crystal & symmetry & functional & formation enthalpy [eV atom⁻¹] & observed \\
\hline
ZnAlCrO4 & No. 74 & r²SCAN+U & -2.62 & - \\
GeSe & No. 186 & r²SCAN+rVV10 & -0.12 & GeSe (Pnma): formation enthalpy = -50.3 kJ/mol (298.15 K) \\